reactant complex of the gas-phase protolysis Nb((CH3)3CN)(N(CH3)2)3 + (CH3)2NNH2 → Nb(CH3N(CH3)NH)((CH3)3CN)(N(CH3)2)2 + HN(CH3)2, multiplicity: singlet by ωB97X-D3(BJ) => Nb-N distance (bond that the reaction breaks) 2.05 Å, Nb-N Mayer bond order (bond that the reaction breaks) 0.76, H-N distance (bond that the reaction breaks) 1.02 Å, H-N Mayer bond order (bond that the reaction breaks) 0.97, Nb-N distance (bond that the reaction forms) 2.51 Å, Nb-N Mayer bond order (bond that the reaction forms) 0.31